Calculated properties

| crystal | space group | theory | density [g/cm³] | energy above competing phases [meV/atom] | cohesive energy [eV/atom] |
|---|---|---|---|---|---|
| La₂Mg₃N₄ | P2₁/m | r2SCAN | 4.84 | 102 | 4.66 |